First-principles data

V2AlN (R-3m), (11-20) surface, 7.1 Å film
functional: DFT-r2SCAN
density of states within about 0.2 eV of the Fermi level: 0.804 states/eV per atom

Mg3PdIn, (001)-oriented film, ~9 Å thick, indexed on the ordered crystal's axes, outermost In replaced by Sn
functional: DFT-r2SCAN
remark: doubtful
density of states within about 0.2 eV of the Fermi level: 0.272 states/eV per atom

MoRhPt (110) surface (No. 107), 3.9 Å thick film
functional: DFT-r2SCAN
density of states within about 0.2 eV of the Fermi level: 1.007 states/eV per atom

Nb3Ni2 (110) surface (No. 139), 9.0 Å thick film
functional: OFR2
density of states within about 0.2 eV of the Fermi level: 1.158 states/eV per atom